Calculated properties

Calculations on AgGaCl4 (silver gallium chloride) (space group #82) with r2SCAN+rVV10 yield an E_form of -1.16 eV per atom.

With r2SCAN+rVV10, we obtain for CdClIO2Pb2 (space group #8) an E_form of -1.26 eV per atom.

With r2SCAN, we obtain for OSrTeZn (space group #62) an E_form of -1.79 eV per atom.

With r2SCAN+rVV10, we obtain for KSSiTe2Tl (space group #12) an E_form of -0.70 eV per atom.

With r2SCAN+rVV10, we obtain for SrLa2As3 (space group P-3m1) an E_form of -1.55 eV per atom.

With r2SCAN+U+rVV10, we obtain for CsBaCo2Br8 (cesium barium cobalt bromide) (space group #2) an E_form of -1.23 eV per atom.

With r2SCAN, we obtain for the V-Pd compound V2Pd13 (space group #2) an E_form of -0.17 eV per atom.

With r2SCAN+rVV10, we obtain for TlAg2SnBr8 (thallium silver tin bromide) (space group #2) an E_form of -0.60 eV per atom.

With r2SCAN, we obtain for Pd3PtAs2 (space group Cmc21) an E_form of -0.36 eV per atom.

With r2SCAN, we obtain for UPt2Si2 (space group P4/nmm) an E_form of -0.97 eV per atom.

With r2SCAN+rVV10, we obtain for C22H26Cd2N8O18 (space group P-1) an E_form of -0.50 eV per atom.

Calculations on C13H14MnNO3 (space group #5) with r2SCAN+rVV10 yield an E_form of -0.22 eV per atom.

Calculations on the Ba-Ag-Al compound Ba2Ag2Al (space group #15) with r2SCAN yield an E_form of -0.25 eV per atom.

Calculations on CrMnSi2 (chromium manganese silicide) (space group #4) with r2SCAN yield an E_form of -0.26 eV per atom.

Calculations on MnPdAs (manganese palladium arsenide) (space group #62) with r2SCAN yield an E_form of -0.43 eV per atom.

Calculations on Zr3Ni20B6 (space group Fm-3m) with r2SCAN yield an E_form of -0.43 eV per atom.